Simulation summary

Formula  Space group  Functional  Result
BaTe  P6₃/mmc  PET-OMAD-S (machine-learned potential)  elastic stiffness coefficient c44 20.09 GPa; ν_VRH 0.264; longitudinal wave velocity of the polycrystalline aggregate 3.048 km/s; aggregate shear-wave velocity VS 1.726 km/s; elastic Debye temperature θD 164.7 K
CsAgSnCl₆  P312  PET-MAD-S 1.6 (machine-learned potential)  elastic stiffness coefficient c44 7.37 GPa; ν_VRH 0.368; longitudinal wave velocity of the polycrystalline aggregate 2.646 km/s; aggregate shear-wave velocity VS 1.207 km/s; elastic Debye temperature θD 124.4 K
Pt₄AuCu  P4/mmm  EAM (force field)  elastic stiffness coefficient c44 55.77 GPa; ν_VRH 0.395; longitudinal wave velocity of the polycrystalline aggregate 3.757 km/s; aggregate shear-wave velocity VS 1.564 km/s; elastic Debye temperature θD 215.0 K
BaMgAgBi  F4̄3m  PBEsol  elastic stiffness coefficient c44 2.93 GPa; ν_VRH 0.418; longitudinal wave velocity of the polycrystalline aggregate 2.607 km/s; aggregate shear-wave velocity VS 0.976 km/s; elastic Debye temperature θD 108.0 K
Rb₃K₂AgBi₂  R3̄m  PET-OMAD-S+D3(BJ) (machine-learned potential)  elastic stiffness coefficient c44 4.03 GPa; largest normal-mode wavenumber at the simulation cell's Brillouin-zone center 177.8 cm-1; ν_VRH 0.299; longitudinal wave velocity of the polycrystalline aggregate 2.352 km/s; aggregate shear-wave velocity VS 1.259 km/s; elastic Debye temperature θD 126.1 K
SrCa₂N₂  P3̄m1  SevenNet-l3i5 (machine-learned potential)  elastic stiffness coefficient c44 40.43 GPa; ν_VRH 0.316; longitudinal wave velocity of the polycrystalline aggregate 5.383 km/s; aggregate shear-wave velocity VS 2.793 km/s; elastic Debye temperature θD 349.7 K
LaScNi₂Ga₂  P3̄m1  MACE-MPA-0 (machine-learned potential)  elastic stiffness coefficient c44 23.34 GPa; ν_VRH 0.308
ZnMoN₂  P6₃/mmc  PET-MAD-S 1.6 (machine-learned potential)  elastic stiffness coefficient c44 73.12 GPa; ν_VRH 0.299; longitudinal wave velocity of the polycrystalline aggregate 7.479 km/s; aggregate shear-wave velocity VS 4.004 km/s; elastic Debye temperature θD 623.8 K
TaNbCo₆  P4/mmm  PBEsol  elastic stiffness coefficient c44 187.4 GPa; ν_VRH 0.265; longitudinal wave velocity of the polycrystalline aggregate 6.439 km/s; aggregate shear-wave velocity VS 3.640 km/s; elastic Debye temperature θD 533.2 K
MgPtPdAl  F-43m  PBEsol  elastic stiffness coefficient c44 81.51 GPa; orientationally averaged unscreened plasma frequency 7.656 eV; directionally averaged resistivity–mean free path product 8.169 10⁻¹⁶ Ω m²; ν_VRH 0.395
RbScSe₂  R3̄m  PET-OMAD-S (machine-learned potential)  elastic stiffness coefficient c44 27.01 GPa; ν_VRH 0.252; longitudinal wave velocity of the polycrystalline aggregate 4.097 km/s; aggregate shear-wave velocity VS 2.358 km/s; elastic Debye temperature θD 261.0 K
Ti₃Co₂Cu₃  P6̄2m  EAM (force field)  elastic stiffness coefficient c44 67.77 GPa; ν_VRH 0.357; longitudinal wave velocity of the polycrystalline aggregate 4.683 km/s; aggregate shear-wave velocity VS 2.208 km/s; elastic Debye temperature θD 303.8 K